Simulation summary

O atom elimination from PdO(OH) upon gas-phase electron capture to leave the Pd(OH)⁻ anion
functional: B2GP-PLYP-D3(BJ)//ωB97X-D3(BJ)
remark: not checked against measurements
thermochemical onset at 0 K: 1.00 eV

ferroelectric Pca21-phase HfO2 with uncompensated V_O (4.69% of O sites), uniform P → −P switching, O through the cation planes via Pbcm, unstressed Hf32O61 cell
functional: HSE06 on r2SCAN+rVV10 geometries
remark: not checked against measurements
ferroelectric switching barrier: 168.4 meV per formula unit

a single W adatom on W(110) with Pt in a quarter of its top layer
functional: RPBE
remark: not checked against measurements; the added element's arrangement is assumed
lowest hopping diffusion barrier: 1.409 eV
energy barrier for the exchange mechanism with a surface atom: 0.963 eV

a-InGaZnO4 at a low density of 5.53 g/cm³, Ga atom (bonded to 4 O; 3.73 Å from the defect) at an O vacancy holding one H (charge +1; as H on metal; the missing O was bonded to 1 Ga and 2 Zn; nearest metals Ga at 1.7 Å, Zn at 2.0 Å, Ga at 3.0 Å, Zn at 3.1 Å and Ga at 3.7 Å)
functional: HSE06 on r2SCAN geometries
remark: such values missed their lab check; a learned potential made the glass
⁷¹Ga quadrupolar coupling constant C_Q: -17.8 MHz

a-SiO2 with an OH site density of 4.1 sites/nm², reaction Ru(chd)(CO)3 → Ru(chd)(CO)2* + CO (Ru(chd)(CO)3 = tricarbonyl(1,3-cyclohexadiene)ruthenium) at a full inhibitor layer of butylphosphonic acid (bound by BuPO3H2 + OH* → PC4H10O3* + H2O; 3.4 per nm²), less one molecule per cell,, surface cell area 1.45 nm²
functional: ωB97M-V//r2SCAN+rVV10
remark: not checked against measurements; one patch of a glass that a learned potential made; the slab has a lower form
reaction energy before product desorption, relative to the separated reactants: 0.65 eV
reaction energy including product desorption, relative to the separated reactants: 0.83 eV

rutile TiO2 supercell (8 formula units) with 2 Ga and 2 Sb substituting for Ti atoms, lowest arrangement found, stress-free, space group Cmmm
functional: r2SCAN+rVV10
remark: not checked against measurements
effective coordination number of Ga: 6
max. Ga displacement from ideal site: 0.00 angstrom
average Sb bond length: 1.981 angstrom
shortest Sb bond length: 1.974 angstrom
effective coordination number of Sb: 6
max. Sb displacement from ideal site: 0.00 angstrom

a-In–Ga–Zn–O with cation ratio In:Ga:Zn = 4:2:3, O atom (bonded to 2 In and 2 Zn; 3.70 Å from the defect) at an O vacancy holding two H (charge 0; as two H on metals; the missing O was bonded to 3 In and 1 Zn; nearest metals Zn at 2.1 Å, In at 2.2 Å, In at 2.3 Å, In at 2.5 Å and Zn at 3.1 Å)
functional: LAK on r2SCAN geometries
remark: such values missed their lab check; a learned potential made the glass
¹⁷O quadrupole coupling constant (C_Q): 3.05 MHz

4H-SiC, vacancy on the Si sublattice, 4H polytype, charge -2, spin 1, on the quasi-cubic site of Si, about Cs symmetry, nucleus: Si with 4 C at 1.82 to 1.90 Å, 3.69 Å from the atom with the most spin, mean of 2 alike
functional: DD-PBE0 on HSE06 geometries
remark: not fully relaxed
atomic spin population (Voronoi partitioning): 0.008 electrons

interstitial F at the Σ5 (310)[001] symmetric tilt grain boundary in θ-CuAl2, one solute atom per 0.91 nm²
functional: DFT (PBEsol)
remark: not checked against measurements
minimum segregation energy over all sites, referenced to an interstitial site in bulk CuAl2 (negative = attractive): -0.03 eV

Ni2Si (102) surface (Pnma, no. 62), outer planes as cut: Ni/Si/Si/Si at depths of 0.0/0.2/0.3/0.4 Å, axes: 5.0 × 3.7 × 7.0 Å
functional: rev-vdW-DF2
remark: not checked against measurements
surface energy σ (at mid-range chemical potentials): 2.11 J/m²
surface energy σ (Si-poor limit): 2.33 J/m²
surface energy σ (Si-rich limit): 1.89 J/m²

amorphous Ga-Zn-O with Ga:Zn = 5:1, O atom (neighbours Ga at 1.88 Å (which has 5 O), Ga at 1.89 Å (4 O), Ga at 1.90 Å (4 O); 3.65 Å from the defect) at an O vacancy holding one H (charge +1; as H on metal; the missing O was bonded to 2 Ga and 1 Zn; nearest metals Ga at 1.9 Å, Ga at 2.0 Å, Ga at 3.2 Å, Ga at 3.3 Å and Zn at 3.5 Å)
functional: HSE06 on r2SCAN geometries
remark: such values missed their lab check; a learned potential made the glass
¹⁷O quadrupole coupling constant (C_Q): 4.94 MHz
η (EFG): 0.73

nitrogen atom replacing tellurium in a free-standing GaTe monolayer
functional: hybrid DFT (HSE06)
q at E_F = E_VBM + E_g/2: -1 e
maximum stable defect charge q_max: 0.00 e
lower limit of the stable charge-state range: -1 e

adsorbate-free Mo(110) against non-crystalline Si3N4 with 4.3 NH2 and 4.3 NH per square nanometre, initial uptake of Mo(CO)6 after the inhibitor hexafluoroacetylacetone (enol) (100 Pa; a full layer wherever it stays), precursor partial pressure 10 Pa
functional: transition-state theory on optB88-vdW//r2SCAN+rVV10 (no better than guessing on published processes)
remark: r2SCAN+rVV10 missed its lab check on sticking probabilities; first steps on ideal surfaces, not a film's selectivity; one patch of a glass that a learned potential made; the slab has a lower form; this approach missed its lab check on selectivity; uptake on Mo(110) is rough
log10 of the ratio of the uptake rate on Mo(110) to that on Si3N4 at 150 °C: -22.1
log10 of the ratio of the uptake rate on Mo(110) to that on Si3N4 at 250 °C: -18.2
log10 of the ratio of the uptake rate on Mo(110) to that on Si3N4 at 350 °C: -15.6

bond scission in adsorbed AlH(N(CH3)3) yielding the adsorbates AlH and N(CH3)3 on the Ir(111) facet
functional: harmonic transition-state theory on RPBE//rev-vdW-DF2
remark: the barrier may be far too high, as the path may not begin at the reactant's lowest pose
log10 of the reverse rate constant in s⁻¹ at 300 °C, per site at unit coverages: 11.7

one Rh adatom on O/Mo(110) (θ_O = 0.5 ML, 2×1 order, O in threefold hollows)
functional: transition-state theory on rev-vdW-DF2 with r2SCAN+rVV10's prefactor
remark: the same calculation in r2SCAN+rVV10 missed its lab check on barriers; the adatom is metastable, as it's lower once it enters or rearranges the surface
hopping rate per path in the easiest direction at 25 °C: 0.031 s⁻¹
hopping rate per path in the easiest direction at 100 °C: 20 s⁻¹
hopping rate per path in the easiest direction at 250 °C: 31000 s⁻¹
hopping rate per path in the easiest direction at 400 °C: 1.8e+06 s⁻¹

wurtzite AlN with Mg on 8.33% of the cation sites and Ti on 8.33% of the cation sites, (0001) film at -3% biaxial strain, one quasi-random Al40Mg4Ti4N48 cell, uniform polarization reversal through the layered hexagonal structure
functional: HSE06 on r2SCAN+rVV10 geometries
remark: not checked against measurements
ferroelectric switching barrier: 560.5 meV per formula unit

gas-phase ion-pair dissociation e⁻ + COBr2 → CBr2⁺ + O⁻ + e⁻
functional: B2GP-PLYP-D3(BJ)//ωB97X-D3(BJ)
remark: not checked against measurements
thermochemical onset at 0 K: 14.56 eV

wurtzite Al0.67Sc0.33N:Mg (12.5% of cation sites) with compensating N vacancies (4.17% of N sites), fully relaxed, single Al26Sc16Mg6N46 SQS, single domain
functional: DFT-LDA
remark: not checked against measurements
stiffness coefficient C11: 260 GPa
stiffness coefficient C12: 143 GPa
stiffness coefficient C13: 124 GPa
stiffness coefficient C33: 128 GPa
stiffness coefficient C44: 97 GPa

w-Ga0.75Sc0.25N:Gd with Gd at 8.33% of cation sites, stress-free, one Ga32Sc12Gd4N48 SQS, homogeneous ferroelectric reversal along the path through the layered-hexagonal nonpolar reference
functional: DFT (PBEsol)
remark: not checked against measurements
ferroelectric switching barrier: 207.7 meV per formula unit
E_reversed − E_initial (dopants fixed in place): 7.9 meV per formula unit

anatase TiO2 (I41/amd), Al on Ti's site, charge +1, spin 1, about Cs symmetry
functional: DD-PBE0 on HSE06 geometries
remark: a lower, rearranged state exists
N↑ − N↓ summed over all Al atoms: -0.01 electrons
N↑ − N↓ summed over all O atoms: 2.12 electrons
N↑ − N↓ summed over all Ti atoms: -0.11 electrons

H/Si(110) (H-capped everywhere but the reacting site), band of the rock of SiH3 bonded to Si (2 modes per cell) at the reacting site before the step SiH3* → SiH* + H2(g) (at two bonded surface atoms (Si-SiH3 and Si-H)), 1.3 nm² surface cell
functional: r2SCAN+rVV10
ω_harm (lowest mode of the band): 519 cm-1
harmonic wavenumber of the highest mode in the band: 529 cm-1

the gas-phase dissociation Ta(vinyl)F4 → Ta(vinyl)F3 + F
functional: PBE0-D3(BJ)//ωB97X-D3(BJ)
remark: not checked against measurements
energy required to break the bond at T = 0 K: 5.94 eV

reaction Al(CH3CH(CH2)CH3)(N(CH3)2)* → Al(CH3CH(CH2)CH3)* + N(CH3)2* on Al/Sc-terminated Al3Sc(111)
functional: harmonic transition-state theory on RPBE//rev-vdW-DF2
decadic logarithm of the forward rate coefficient in s⁻¹ at 200 °C: 6.7
decadic logarithm of the forward rate coefficient in s⁻¹ at 300 °C: 7.8
decadic logarithm of the forward rate coefficient in s⁻¹ at 400 °C: 8.7
log10 of the reverse rate constant in s⁻¹ at 300 °C, per site at unit coverages: 10.2

Ag (Fm-3m)
functional: RPBE
remark: not checked against measurements
electron-phonon coupling constant λ: 0.160
transport electron-phonon coupling constant λ_tr: 0.144
logarithmically averaged phonon energy ħω_log: 11.1 meV
experimental value: electron–phonon coupling constant = 0.1 (point-contact (transport-like) lambda, free-electron model, point-contact spectroscopy)

initially bare bixbyite In2O3(111), after adsorbing 5.1 HF per nm², 1.78 nm² cell
functional: r2SCAN+rVV10
remark: a rebuilt layer, which a real surface needn't reach
valence band edge of the top half of the slab, referenced to the vacuum level: -7.03 eV
E_LUMO − E_vac for the upper half of the slab: -5.08 eV

gaseous N2H4, name: hydrazine
functional: PBE0-D3(BJ)//ωB97X-D3(BJ)
vertical ionization potential: 9.96 eV
ionization energy (adiabatic): 7.72 eV

ZrHfO4 (Pc, no. 7), Al substitutional on Zr, polar orthorhombic phase, Hf and Zr in alternate (001) planes, charge +1, spin 1, about C1 symmetry, nucleus: O with 1 Al at 2.03 Å and 2 Hf at 2.17 to 2.32 Å, with the most spin, mean of 2 alike
functional: r2SCAN on HSE06 geometries
remark: a lower, rearranged state exists; in a test radical the isotropic part was over 25% off the all-electron value
¹⁷O Fermi contact term: -46.1 MHz
uniaxial hyperfine constant b of the oxygen-17 nucleus (A∥ = a + 2b): -56.0 MHz

Ti2N (P42/mnm, no. 136), migration of the Ru interstitial
functional: optB86b-vdW on r2SCAN geometries
remark: not checked against measurements; a lower, disordered structure isn't counted
migration barrier E_m (∥ [001]): 0.14 eV
barrier to long-range 3D migration: 2.14 eV
formation energy of the highest transition state for Ru migration, referenced to bulk Ru: 4.40 eV

gas-phase reaction CoCp(CO) + C6H5OH → CoH(OC6H5)Cp(CO), second reactant: a molecular model of a phenolic hydroxyl; surface modeled: an oxidised carbon mask, or a resist
functional: transition-state theory with Eckart tunneling on r2SCAN-D4//ωB97X-D3(BJ)
remark: not checked against measurements; needs a change of spin, so may be far slower
log10 k_HPL (singlet pathway, T = 100 °C, k in cm³/molecule/s): -21.0
log10 k_HPL (singlet pathway, T = 200 °C, k in cm³/molecule/s): -20.1
log10 k_HPL (singlet pathway, T = 300 °C, k in cm³/molecule/s): -19.5
log10 k_HPL (singlet pathway, T = 400 °C, k in cm³/molecule/s): -19.0

zinc-blende InP, vacancy on the P sublattice, q = +3, no scattering by free electrons or holes
functional: PBEsol (partly with r2SCAN force constants) + T-matrix and Boltzmann transport
remark: the same calculation in r2SCAN missed its lab check on dopants that give free carriers; the defect's scattering is probably a little low; a lower structure may have been missed; this charge state may not be the stable one
κ_ph (T = 300 K, n_def = 1 × 10¹⁷ cm⁻³): 50.0 W m⁻¹ K⁻¹
k_L (300 K, defect conc. 1e18 cm⁻³): 43.6 W m⁻¹ K⁻¹
k_L (300 K, defect conc. 1e19 cm⁻³): 28.0 W m⁻¹ K⁻¹
κ_L at 300 K with 1 × 10²⁰ defects/cm³: 13.2 W m⁻¹ K⁻¹
phonon heat conductivity for 1 × 10²¹ defects per cubic centimeter at 300 K: 4.86 W m⁻¹ K⁻¹

CO(ads) on tetragonal MoSi2(112), Si termination, supercell area of 1.24 nm²
functional: RPBE//rev-vdW-DF2
remark: not checked against measurements; at best metastable in rev-vdW-DF2; lies above a mixture of thinner and denser layers in rev-vdW-DF2
coverage-averaged adsorption energy at 12.9/nm², per adsorbate, negative when stable: 0.20 eV

C-type Y2O3, vacancy on the O sublattice, charge -1, spin 1/2, about C1 symmetry, nucleus: Y with 5 O at 2.25 to 2.37 Å, with the most spin
functional: PBEsol on HSE06 geometries
remark: hardly checked against measurements for such a metal; the orbital term is left out, and may be large; the isotropic part lacks core polarization
isotropic hyperfine constant a of yttrium-89: -15.5 MHz
Y-89 axial HFCC b (A∥ = a_iso + 2b): -3.66 MHz